{"compound": "TmMn6Sn6 intermetallic", "space_group": "P6/mmm, no. 191", "method": "PBE", "V/N [A^3/atom]": 17.7}